Computed values

According to PBEsol+D3, orthorhombic ordered Ge0.25Si0.75O2 (Immm, No. 71) (at 2 GPa) has a theoretical smallest valence-to-conduction band gap at the same k-point of 3.712 eV.